DFT results

HSE06 gives Ho2S3 in R-3c (remark: 4f levels left out) a calculated band gap of 3.36 eV. In the lab, Ho2S3 (monoclinic, P21/m) shows a band gap of 2.58 eV. r2SCAN gives K2PtAs2 in Pnma an atomic volume of 31.9 A^3/atom. r²SCAN+U gives Li7Mo8O16 in Cm a formation enthalpy of -2.02 eV per atom. r2SCAN gives tetragonal ThIr2P2 in No. 129 (remark: the magnetic order is undecided) a net spin moment of 0.00 μB/atom. r2SCAN gives cubic Sr2AuAs in No. 225 an atomic volume of 27.5 A^3/atom. r²SCAN+rVV10 predicts that trigonal Y2C6Te3 in No. 164 has a calculated band gap of 0.00 eV. HSE06 predicts that LiBePO4 in I-4 has a net spin moment of 0.00 μB/atom. r²SCAN+rVV10 gives cubic Li4MgTe3 in No. 215 a formation enthalpy of -0.81 eV per atom. optB86b-vdW predicts that Pb2BrF3 in Pmn21 has a calculated band gap of 3.34 eV. GW (G₀W₀@r²SCAN) gives smithsonite (ZnCO3) in R-3c a calculated band gap of 6.93 eV. r²SCAN+rVV10 gives orthorhombic Li3CdZn2Sb3 in No. 44 a mass density of 5.26 g/cc, a formation energy ΔEcp relative to the most competing phases of 13 meV/atom and an E_coh of 2.42 eV per atom. r2SCAN predicts that cubic LiHfIrAu in No. 216 has an atomic volume of 16.2 A^3/atom.